Within HSE06-D3(BJ)//r²SCAN+rVV10, the reaction N-H* + Hf(NMe2)4 → N-Hf(NMe2)3* + HNMe2 (first ligand exchange) on amorphous Si3N4 with 4.3 NH2 and 4.3 NH per nm² (1.16 nm² surface cell) (remark: not checked against measurements; its edge-sharing tetrahedra may be unusually reactive; one patch of a glass that a learned potential made) is found to have a net reaction energy including product desorption, from separated reactants to separated products of -0.93 eV, an energy of reaction from isolated reactants to adsorbed products, before any product desorbs of -1.52 eV and a desorption energy of the gas-phase product of 0.60 eV.
An O atom (bonded to 2 In and 1 Zn; 2.55 Å from the defect) at interstitial H (charge -1; as a hydroxyl; nearest metals Zn at 2.5 Å, Zn at 2.5 Å, Zn at 2.5 Å, Ga at 3.2 Å and Ga at 3.2 Å) in amorphous In-Ga-Zn oxide (In:Ga:Zn = 1:2:1) was studied in r²SCAN (remark: such values missed their lab check; a learned potential made the glass; metals trap two of the electrons, and in HSE06 such forms are almost never as stable as charge +1; includes a lasting rearrangement of the glass), where its electric quadrupole coupling constant C_Q of the O-17 nucleus equals 5.64 MHz and its quadrupole asymmetry parameter η equals 0.21.
The (101) face of platinum silicide (PtSi) in Pnma, orthorhombic (outer planes as cut: Si/Si/Si/Pt at depths of 0.0/0.8/1.5/1.6 Å, axes: 5.7 × 3.6 × 6.0 Å) was studied in optB88-vdW//rev-vdW-DF2 (remark: not checked against measurements), where its E_vac − EF equals 4.62 eV. Experiment gives PtSi (Pnma) a work function of 4.97 eV.
Within r²SCAN+rVV10//rev-vdW-DF2, an adlayer of Cp on Al-terminated Al3Ti(110) (1.4 nm² cell) (remark: not checked against measurements; the surface itself rearranges) is found to have an integral formation energy per adsorbate at 5.7 nm⁻², CH4(g)/H2(g) references of 6.91 eV.
CH4 on Si(100)-(2×1) with each dimer atom capped by a single H (associative (non-dissociative) adsorption at 0.85 nm⁻²) was studied in CCSD(T)-corrected RPA+rSE//r²SCAN+rVV10 (remark: not checked against measurements), where its adsorption energy (negative if bound) equals -0.12 eV.
A Zn atom (bonded to 4 O; 2.58 Å from the defect) at interstitial H (charge +1; as a hydroxyl; nearest metals Ga at 2.3 Å, Zn at 2.6 Å, In at 2.6 Å, Zn at 3.1 Å and Zn at 3.4 Å) in low-density a-InGaZnO4 model with ρ = 5.24 g·cm⁻³ was studied in r²SCAN (remark: such values missed their lab check; a learned potential made the glass), where its nuclear quadrupole coupling constant C_Q of ⁶⁷Zn equals 31.6 MHz and its quadrupole asymmetry parameter η equals 0.32.
A Ga atom (bonded to 5 O; to 4 O without the defect; 2.61 Å from the defect) at interstitial H (charge +1; as a hydroxyl; nearest metals Ga at 2.5 Å, Ga at 2.6 Å, In at 2.7 Å, In at 2.8 Å and In at 2.9 Å) in amorphous oxide of In and Ga in the atomic ratio 2:1 was studied in LAK on r²SCAN geometries (remark: such values missed their lab check; a learned potential made the glass), where its C_Q(⁷¹Ga) equals 17.9 MHz.
Within BEEF-vdW + harmonic transition-state theory on rescaled rev-vdW-DF2 geometries and vibrations, near-surface diffusion of O away from the bulk in Al/Ir-terminated IrAl(110) (O coverage 2.0 nm⁻², lowest-energy subsurface site (depth ≤ 2.15 Å) → lowest-energy adsorption site) (remark: not checked against measurements) is found to have a log10 of the rate coefficient in 1/s at 200 °C of 12.5, a log10 of the rate coefficient in 1/s at 300 °C of 12.6 and a log10 of the rate coefficient in 1/s at 400 °C of 12.8.